## Zn₅AuPd₄ [P4/mmm]
PET-OMat-S (machine-learned potential) results
remark: without LO-TO splitting
highest-frequency Γ mode without LO–TO splitting: 196 cm-1

## AuRhFe₂ [I4/mmm]
PBEsol+DMFT results
maximum long-time d-shell magnetic moment in the paramagnetic phase: 2.555 μ_B
largest instantaneous d-shell magnetic moment: 2.784 μ_B

## PdLaMgSi₂ [I4̄m2], neutral magnesium-on-palladium antisite, cell size N_atoms = 25
HSE06 results
electronic density of states near the Fermi level (within about 0.4 eV): 0.209 states/eV per atom

## ZnRh₃Ca₂ [R3̄m], neutral rhodium-on-zinc antisite, 24 atoms per supercell, pure elements as reference
rev-vdW-DF2 results
remark: doubtful: it includes the strain energy of another functional's geometry
formation energy: 0.09 eV

## V₂MnB₄ [Imm2]
SevenNet-0 (machine-learned potential) results
energy relative to the composition-weighted average of Mn₃B₄ and V₃B₄ in their Immm forms: -15.14 meV per atom

## In8As7Sb [P-4m2], neutral As vacancy (site 1 of 3), 32-atom cell, from the pure elements
HSE06 results
remark: doubtful: it includes the strain energy of another functional's geometry
formation energy: 3.23 eV

## Hf2InN [R3m], (11-20) surface, 4.8 Å film
r²SCAN+SOC results
remark: doubtful: it includes the strain energy of another functional's geometry
surface formation energy: 1.79 J/m²

## AlCu₂Co [C2/m]
r²SCAN results
electronic density of states near the Fermi level (within about 0.2 eV): 0.415 states/eV per atom
mean carrier speed at the Fermi energy: 4.871 10⁵ m/s
spin polarization P close to the Fermi level: -15.00 %
largest local spin magnetic moment μ_spin: 1.160 μ_B

## Sb₂SeTe₂ [Pnma], arsenic-for-selenium substitution, on 1 of 8 sublattice sites
PBEsol results
remark: doubtful: the moment doesn't fit the electron count, so bands are partly filled on this k-mesh
net magnetic moment of the simulation cell (spin only): 0.695 μ_B
largest local spin magnetic moment μ_spin: 0.220 μ_B

## Ba3Ag4Sn2 [C2/m]
PET-OMat-S (machine-learned potential) results
heat of formation: -0.40 eV atom⁻¹

## GaHg₂CuTe₃S [Cm]
r²SCAN results
density: 6.849 g/cm³
⟨d_NN⟩: 2.504 Å
length of lattice vector a: 8.575 Å
cell length b: 8.641 Å
c-axis lattice parameter: 7.521 Å
angle between the a and c axes of the conventional cell: 124.3 °

## AgLi₂AsSe₂S₂ [Fmm2]
PBEsol results
bulk modulus B_0: 38 GPa